[revPBE] YNi2 (Fd-3m): calculated VBM–CBM gap = 0.00 eV